DFT results

Au8Al (C2/m) by vdW-DF3-opt2 (remark: doubtful: it includes the strain energy of another functional's geometry) -> formation enthalpy -0.1 eV per atom